First-principles data

Compound; Case; Theory; Remark; ¹⁷O quadrupolar coupling constant C_Q [MHz]; Electric field gradient asymmetry parameter
InGaZnO₄ in a low-density amorphous state at 4.75 g/cm³; "O atom (bonded to 1 Ga and 2 Zn; 2.69 Å from the defect) at an O vacancy holding one H (charge +1; as H on metal; the missing O was bonded to 2 In and 1 Ga; nearest metals Ga at 1.9 Å, In at 2.4 Å, In at 2.9 Å, Zn at 3.3 Å and Zn at 4.0 Å)"; DFT-r2SCAN; "such values missed their lab check; a learned potential made the glass"; -4.15; 0.85